Simulation summary

1. otavite (CdCO₃) (R3̄c, no. 167): r2SCAN in-plane (ab) hole effective mass 1.5 m_e, effective mass of holes in the c direction 3.4 m_e
2. SrAgP (P6̄m2, no. 187): r2SCAN lightness (L*) 70, CIE a* -3, CIELAB b* -6, chroma (C*ab) 6